YScInN3 (P4/nmm), (100) surface, 9.9 Å film by PBEsol -> electron affinity 3.41 eV
trigonal manganese chromium oxide MnCr2O8 (P-3), ultrathin sheet, N = 2 layers by HSE06 -> electron affinity 6.93 eV